| compound | symmetry | functional | result |
|---|---|---|---|
| Rb$_2$Ge$_2$O$_3$ | I2$_1$3 | DFT-r2SCAN | shallow-acceptor binding energy (hydrogenic effective-mass model) 100.7 meV; effective Bohr radius of a hydrogenic acceptor 8.9 Å; ε$_{static}$ (point-charge screening) 8.2 |
| NaGaSe$_2$ | I4/mcm | DFT-r2SCAN | shallow-acceptor binding energy (hydrogenic effective-mass model) 75.48 meV; effective Bohr radius of a hydrogenic acceptor 7.2 Å; E$_b$ (hydrogenic donor) 34.42 meV; effective Bohr radius of a hydrogenic donor 15.6 Å; ε$_{static}$ (point-charge screening) 13.6 |
| BiSb3S6 | Pmc21 | r2SCAN+rVV10 | shallow-acceptor binding energy (hydrogenic effective-mass model) 4.8 meV; effective Bohr radius of a hydrogenic acceptor 26.8 Å; E$_b$ (hydrogenic donor) 1.8 meV; effective Bohr radius of a hydrogenic donor 65.2 Å; ε$_{static}$ (point-charge screening) 60.8 |
| KSnSbO3 | P213 | DFT-r2SCAN | shallow-acceptor binding energy (hydrogenic effective-mass model) 122.7 meV; effective Bohr radius of a hydrogenic acceptor 8.6 Å; ε$_{static}$ (point-charge screening) 7.0 |